Compound & Space group & Functional & Result \\
\hline
Al4Pt4Y3 & Immm, no. 71 & r2SCAN meta-GGA & mean Bader basin volume (Y) 14.8 Å³; mean Bader basin volume (Pt) 33.1 Å³; mean Bader basin volume (Al) 7.9 Å³ \\
Sn8CuLa4 & Pmm2, no. 25 & r2SCAN meta-GGA & mean Bader basin volume (La) 24.4 Å³; mean Bader basin volume (Cu) 17.1 Å³; mean Bader basin volume (Sn) 31.9 Å³ \\